Simulation summary

| Compound | Space group | Case | Functional | Remark | Result |
|---|---|---|---|---|---|
| third transition state in the aqueous cleavage of the Si-O bond of Si(OPO(OH)2)(OSiH3)2-OSiH3 (a cluster model of SiO2) by water (helped by H3PO4) | - | 3 further explicit waters, etchant at 1 mol/L, associative path; at this point: Si-O breaks | ωB97M-V/SMD//B3LYP-D4 | - | Wiberg index of the scissile Si–O bond to the leaving group 0.21; IAO charge on the central Si atom 1.90 e; intrinsic atomic orbital (IAO) charge of the departing oxygen -0.86 e |
| CF₃⁺ + CF₂ + 2e⁻ channel in electron ionization of gas-phase C₂F₅ | - | parent molecule: pentafluoroethyl radical | PBE0-D3(BJ)//ωB97X-D3(BJ) | not checked against measurements | minimum energy thermochemically required for the reaction at 0 K 11.66 eV |
| amorphous oxide with a metal composition of In:Ga:Zn = 1:3:2 | - | O atom (bonded to 1 In, 1 Ga and 1 Zn; 3.02 Å from the defect) at an O vacancy (charge 0; the missing O was bonded to 1 In, 1 Ga and 2 Zn; nearest metals Ga at 1.4 Å, Zn at 1.4 Å, In at 2.5 Å, Zn at 2.7 Å and Zn at 3.4 Å) | r2SCAN | such values missed their lab check; a learned potential made the glass | NQCC C_Q for ¹⁷O 4.98 MHz; asymmetry η_Q of the quadrupole coupling tensor 0.16 |
| gas-phase addition Nb((CH3)3CN)(N(CH3)2)3 + SiH4 → NbH(SiH3NC(CH3)3)(N(CH3)2)3 | - | - | r2SCAN-D4//ωB97X-D3(BJ) | not checked against measurements | ΔH_rxn at 298 K -4.7 kJ/mol |
| rhombohedral ZnInGaO₄ | R3m, rhombohedral | point defect Na_Zn, ordered host, defect charge -1, defect density 1E20/cm³, carrier scattering of phonons omitted, direction-averaged | HSE06 (partly with r2SCAN force constants) + T-matrix and Boltzmann transport | the same calculation in r2SCAN missed its lab check on dopants that give free carriers; the defect's scattering is probably a little low; the change in the bonds probably reaches beyond the atoms calculated; the real, disordered material conducts heat much less well | lattice thermal conductivity (T = 300 K, boundary mean free path Λ_b = 20 nm) 5.51 W m-1 K-1; lattice thermal conductivity (T = 300 K, boundary mean free path Λ_b = 100 nm) 9.79 W m-1 K-1; lattice thermal conductivity (T = 300 K, boundary mean free path Λ_b = 1000 nm) 16.6 W m-1 K-1 |
| Y–Gd co-doped polar o-phase HfO₂ (Pca2_1) with Y on 6.25% and Gd on 6.25% of cation sites, compensated by vacancies on 3.12% of O sites | - | zero external stress, one Hf₂₈Y₂Gd₂O₆₂ SQS supercell, one domain, index 1 for the long axis and 3 for the polar axis, pointing along P relative to fluorite | LDA | not checked against measurements | C44 76 GPa; C55 62 GPa; C66 106 GPa |
| thermal ALD of Al3Sc on Al/Sc-terminated Al3Sc(111) from ScCl3, then AlI3, then H2 | - | doses: 10 Pa for 2 s then 100 Pa for 10 s then 100 Pa for 10 s, with 5 s purges | a mean-field microkinetic model on rev-vdW-DF2 (worse than guessing on published processes) | this model missed its lab check; no growth of Al3Sc, with solid ScI3 favoured; that may be false, as this functional puts deposition too far uphill; not yet steady; growth may be false, as a reactant would probably just condense | net Al deposition per ALD cycle at 200 °C -0.013 atoms/nm²; net Sc deposition per ALD cycle at 200 °C 0.00 atoms/nm² |
| *CH₃NH → *CH₂NH + *H on the Co/Si-terminated CoSi₂(110) facet | - | - | optB88-vdW//rev-vdW-DF2 | the same calculation in rev-vdW-DF2 missed its lab check | forward activation barrier from the adsorbed reactant 1.07 eV |
| electron-impact polar dissociation of AsCl gas to Cl⁻ + As⁺ | - | - | r2SCAN-D4//ωB97X-D3(BJ) | not checked against measurements; an atom's spin-orbit lowering may be too small | minimum energy thermochemically required for the reaction at 0 K 9.69 eV |
| SnH₂(NH₂)⁺ + NH₂ + 2e⁻ channel in electron ionization of gas-phase SnH₂(NH₂)₂ | - | - | B2GP-PLYP-D3(BJ)//ωB97X-D3(BJ) | not checked against measurements | minimum energy thermochemically required for the reaction at 0 K 9.99 eV |
| Pt(111) without adsorbates | - | one impact of a neutral 6.8 eV Xe atom, angle to normal: 30°, impact parameters: 1.34 Å and 1.09 Å (two top-layer Pt atoms), slab temperature: 0 K | r2SCAN molecular dynamics | not checked against measurements; one trajectory, not a mean | E_kin(reflected Xe) 3.42 eV; final-to-initial energy ratio of scattered Xe 50.3 %; angle of reflection θ_r of Xe relative to the normal 56 degrees; scattering angle of reflected Xe relative to the incident direction 95 degrees |
| gaseous BaI2⁺ | - | doublet, rearranged, cation of: barium diiodide | ωB97X-D3(BJ) | - | net Hirshfeld charge on the Ba atom 1.10 e; Hirshfeld charge per I atom -0.05 e; Hirshfeld spin on Ba 0.02; Hirshfeld spin population ρ_spin of each I 0.49 |
| a regular Zn-O bond near the interface of amorphous HfO2 on amorphous InGaZn4O7 | - | 0.2 Å into the amorphous HfO2 from interface 1, total charge 0, reaction: Zn-O + H2 → Zn-H + H-O | r2SCAN+rVV10 | one path at one site in one model; an end point may not be fully relaxed; not checked against measurements | E_a,rev 0.99 eV |
| Mo_5 cluster on monolayer WS₂ | - | unreacted with the surface | rev-vdW-DF2 | the same calculation in r2SCAN+rVV10 missed its lab check; rests on an intact structure that is metastable against reacting with the surface | energy of the heaped or upright form less the flat-lying form -1.62 eV |
| polar orthorhombic (Pca21) HfO₂ with Lu on 6.25% of the cation sites and compensating vacancies on 1.56% of the O sites | - | zero external stress, random alloy modelled by one Hf₃₀Lu₂O₆₃ SQS | HSE06 | not checked against measurements | calculated energy band gap (counting any defect levels) 5.0 eV |
| tetragonal Al₃V | I4/mmm, tetragonal | vacancy-mediated Al self-diffusion jump, Al(2b) → Al(4d) jump, d = 2.78 Å, fractional displacement (-0.5, 0, -0.25), D0_22 structure | PBEsol + a wind-force scattering model | the same calculation in r2SCAN missed its lab check; the scattering model may not suit this case; may be far off, as the crystal has few carriers; the calculated sign isn't robust; its sign is often wrong in transition metals | K (= Z*_w·ρ, j ∥ jump direction, negative along the electron flow) -20 μΩ·cm |
| amorphous SiBCN with 8 at.% H (Si₂₈B₂₄N₅₄C₈H₁₀ model) | - | reaction B-N + NH3 → B-NH2 + H-N of one molecule with one B-N bond, cleaving one typical 1.45 Å bond, attacked B center with 2 N and 1 C ligands, leaving N linked to 1 B and 2 Si, angles to the bond at the leaving atom 104° and 116° | transition-state theory on r2SCAN+rVV10 | not checked against measurements; the glass is a bond-switching model; other bonds change too; includes the molecule's move from another atom, where it may react more easily; the attacked bond doesn't fully break; no tunnelling or back reaction | log₁₀(k_0/s⁻¹) at 25 °C, with the zero-point term absorbed into the prefactor k_0 15.6; log₁₀(k_0/s⁻¹) at 400 °C, with the zero-point term absorbed into the prefactor k_0 14.2; log₁₀(k_0/s⁻¹) at 900 °C, with the zero-point term absorbed into the prefactor k_0 13.9 |
| gaseous GaF3(CO)⁺ | - | doublet, in loosely held pieces, cation of: carbonyltrifluorogallium | ωB97X-D3(BJ) | DFT may falsely share the charge between the ion's pieces | shortest d(Ga–F) 1.684 angstrom; Ga–C distance 3.204 angstrom |
| amorphous Si₃N₄ with surface densities of 4.3 NH₂ and 4.3 NH per nm² | - | reaction Mo(C6H6)2 → Mo(C6H6)* + C6H6 at a full inhibitor layer of acetic acid (bound by AcOH + NH2* → C2H3O2* + NH3; 4.3 per nm²), less one molecule per cell,, cell footprint 1.16 nm², gas pressure set to 10 Pa | transition-state theory on HSE06-D3(BJ)//r2SCAN+rVV10 | not checked against measurements; a structure isn't fully relaxed; its edge-sharing tetrahedra may be unusually reactive; one patch of a glass that a learned potential made; the slab has a lower form; with estimated vibrations | base-10 logarithm of the per-site net rate in s⁻¹ at 150 °C, assuming no competing reactions -10.8; base-10 logarithm of the per-site net rate in s⁻¹ at 250 °C, assuming no competing reactions -8.1; base-10 logarithm of the per-site net rate in s⁻¹ at 350 °C, assuming no competing reactions -6.4 |
| the gas-phase oxidative addition RhH(CO)3 + HCl → RhH2Cl(CO)3 | - | - | ωB97X-D3(BJ) | - | ΔS_rxn at 298 K and 1 bar -145.6 J/(mol K); ΔZPVE from reactants to products 12.0 kJ/mol |
| Si-N bond-breaking reaction in wet etching of silicon nitride (modeled as a SiF₃-NHSiH₃ cluster) by aqueous OH⁻ with N(CH₃)₄⁺ | - | microsolvated by 3 additional H2O, c(preassociated etchant) = 1 mol/L, associative path | LC-ωPBE-D3(BJ)/SMD//B3LYP-D4 | this method missed its lab check | relative Gibbs energy of the post-reaction complex (25 °C, separated reactants as zero) -99.5 kJ/mol |
| Ce-doped t-Hf₀.₅Zr₀.₅O₂ (P42/nmc, 6.25% Ce on cation sites) | - | in-plane cell vectors of the polar phase's (111) plane scaled by +3% biaxial strain, own orientation of lowest energy, one special quasi-random Hf₁₅Zr₁₅Ce₂O₆₄ cell | PBEsol | the same calculation in r2SCAN+rVV10 missed its lab check; the tetragonal cell is distorted, and is tetragonal only on average | ⟨ε^S⟩, static relative permittivity 28.3; out-of-plane static dielectric constant (constant strain, fourfold axis ~55° from the surface normal) 25.9; smallest eigenvalue of the static ε_r tensor at zero strain change 21.5; intermediate principal clamped static permittivity ε^S 30.4; highest principal component of the static clamped-strain permittivity 32.9 |
| a-SiO₂ slab with 4.1 surface OH per nm² | - | reaction [C4H9O3P]H* + MoO2Cl2 → [C4H9O3P]MoO2Cl* + HCl at a full inhibitor layer of butylphosphonic acid (bound by BuPO3H2 + OH* → PC4H10O3* + H2O; 3.4 per nm²), less one molecule per cell,, cell footprint 1.45 nm², gas pressure set to 10 Pa | transition-state theory on ωB97M-V//r2SCAN+rVV10 | not checked against measurements; one patch of a glass that a learned potential made; the slab has a lower form; with estimated vibrations | log10 of the reaction probability at 400 °C -0.2 |
| bare buckled-dimer Ge(100), p(2×2) cell, following chlorine adsorption to 4.7 × 10¹⁴ cm⁻² | - | removal of one surface atom as GeCl4(g), 1.28 nm² slab cell | rev-vdW-DF2//r2SCAN+rVV10 | not checked against measurements; an upper bound | E_removal (easiest site found, any ligands from the surface) 4.06 eV |